- PbSi5 (space group No. 12), +1.2% biaxial strain in the (001) plane: PET-OMAD-S (machine-learned potential) volume 23 Å³ per atom
- CaCdGe (space group P4/nmm), on the lattice of CaMgGe: PET-OMat-S (machine-learned potential) lowest optical phonon at the zone centre (negative if imaginary) 79.04 cm⁻¹
- Sr2Ge4Sb3As (space group No. 8): PBEsol formation energy -0.3 eV per atom
- IrIn6 (space group No. 123): LDA (remark: doubtful) density of states within about 0.2 eV of the Fermi level 0.489 states/eV per atom